Simulation summary

trigonal PtNiO4 (space group P-3m1) ((1+1) SL) was studied in hybrid DFT (HSE06) (remark: doubtful: it includes the strain energy of another functional's geometry), where its energy of formation equals -0.46 eV/atom.

Within MACE-MPA-0 (machine-learned potential), orthorhombic ordered Al0.5In0.5Se (space group Pmmn) ((2+2) SL) is found to have an energy of formation of -0.58 eV/atom.

C15 Cr2Ti was studied in DFT-PBEsol, where its energy of formation equals -0.12 eV/atom.

Within PET-OMat-S (machine-learned potential), Zr6SnPb (space group P-3m1) (2 + 2 superlattice) is found to have an energy of formation of -0.26 eV/atom.

orthorhombic RuHfGe (space group Pnma) was studied in r²SCAN+SOC (remark: doubtful: it includes the strain energy of another functional's geometry), where its energy of formation equals -0.76 eV/atom.

hexagonal CdZnFr2As2 (space group P-6m2) ((2+2) SL) was studied in PET-MAD-S 1.6 (machine-learned potential), where its energy of formation equals -0.48 eV/atom.

Within SevenNet-0+D3(BJ) (machine-learned potential), trigonal AlGaSeS (space group P3m1) is found to have an energy of formation of -0.75 eV/atom.

Within hybrid DFT (HSE06), tetragonal Zr3ScP2 (space group I4mm) is found to have an energy of formation of -1.14 eV/atom.

monoclinic CdZnCa2P2 (space group Cm) ((1+1) SL) was studied in DFT-PBEsol, where its energy of formation equals -0.74 eV/atom.

Within DFT (r2SCAN), cubic IrRuGaTi (space group F-43m) ((1+1) SL) is found to have an energy of formation of -0.89 eV/atom.

Within hybrid DFT (HSE06), orthorhombic IrBaS2 (space group Cmcm) is found to have an energy of formation of -1.25 eV/atom.

BaSrIn2Sn2H2 (space group Pm) (1 + 1 superlattice) was studied in SevenNet-l3i5 (machine-learned potential), where its energy of formation equals -0.44 eV/atom.

Within DFT (r2SCAN), monoclinic ordered Ta0.5Nb0.5As2 (space group P2/c) ((2+2) SL) is found to have an energy of formation of -0.58 eV/atom.

Within DFT (LDA), tetragonal In3AuLa (space group I4mm) (remark: doubtful: it includes the strain energy of another functional's geometry) is found to have an energy of formation of -0.53 eV/atom.

Within revTPSS, monoclinic ZnMgC3 (space group P2/c) ((2+2) SL) (remark: doubtful: it includes the strain energy of another functional's geometry) is found to have an energy of formation of 0.34 eV/atom.

Within SevenNet-0 (machine-learned potential), orthorhombic PbCaLi4P2H2 (space group Amm2) ((1+1) SL) is found to have an energy of formation of -0.52 eV/atom.